Cs2Sb2Al2O7 [P-3m1], rubidium incorporated on the cesium sublattice (Rb_Cs), on 1 of 6 sublattice sites by DFT (LDA) (remark: doubtful: it includes the strain energy of another functional's geometry) -> energy of substitution 0.1 eV
KTcO3 [P21/m], (001) surface, 6.5 Å film by DFT-HSE06 -> IP 4.7 eV